Computed values

Ca3N2 [P-3m1] | r²SCAN+D3(BJ)-ATM | energy of formation: -0.93 eV per atom [expt.: Ca3N2 (hexagonal): formation enthalpy = -432 kJ/mol]
CuRu2Co [#123] | DFT (r2SCAN) | energy of formation: 0.30 eV per atom
BeCd5Se4Te2 [#156] | SOGGA | energy of formation: -0.39 eV per atom
WLa2O6 [#12] | DFT (r2SCAN) (remark: doubtful: it includes the strain energy of another functional's geometry) | energy of formation: -3.28 eV per atom [expt.: WLa2O6 (phase not stated): formation enthalpy = -2807 kJ/mol]
ZnAuLa2Si2 [#187] | DFT (PBEsol) | energy of formation: -0.76 eV per atom
RhNb3 [#63] | DFT (PBEsol) | energy of formation: -0.22 eV per atom
Mg2Ge3 [C2/m] | DFT (PBEsol) | energy of formation: -0.02 eV per atom
Ir4Cr [#87] | MACE-MPA-0 (machine-learned potential) | energy of formation: -0.12 eV per atom